When a free-standing 0.47 nm diameter [111] nanowire of Co [Fm-3m] (10 atoms per repeat) is calculated with PBEsol, the proportion of bulk bonds up to 2.94 Å long missing from the unrelaxed as-cut structure is 50 % and the fraction of atoms with CN < CN_bulk in the ideal bulk-truncated structure is 100 %.
When a freestanding nanowire (growth direction [010], diameter 0.77 nm) of Cu3Al [Pmmn] (20-atom periodic unit of composition Al5Cu15, a shorter than b) is calculated with r2SCAN, the proportion of bulk bonds up to 3.08 Å long missing from the unrelaxed as-cut structure is 30 % and the fraction of atoms with CN < CN_bulk in the ideal bulk-truncated structure is 80 %.